Q: What does MACE-MPA-0 (machine-learned potential) give for Cs2Rb2KCuSb2 in R-3m (-2% biaxial strain parallel to (10-10))?
A: The ΔE vs. the undeformed cell is 2.542 meV/atom and the ⟨σ∥⟩ (tension positive) is -0.473 GPa.

Q: What does MACE-MPA-0 (machine-learned potential) give for In3GaAs3P in P4/mmm (under biaxial strain of +2.4% in the (001) plane, other dimensions fixed)?
A: The ΔE vs. the undeformed cell is 12.18 meV/atom and the ⟨σ∥⟩ (tension positive) is 3.420 GPa.

Task: estimate the GGA-PBEsol result for BaSi2 in P4332 (+2.4% biaxial strain in the (001) plane, other dimensions held).
Answer: ΔE vs. the undeformed cell 11.06 meV/atom and ⟨σ∥⟩ (tension positive) 2.812 GPa

Task: estimate the MACE-MPA-0 (machine-learned potential) result for Ti5C4N in Immm (under biaxial strain of +2.25% in the (010) plane, other dimensions fixed).
Answer: ΔE vs. the undeformed cell 21.12 meV/atom and ⟨σ∥⟩ (tension positive) 13.94 GPa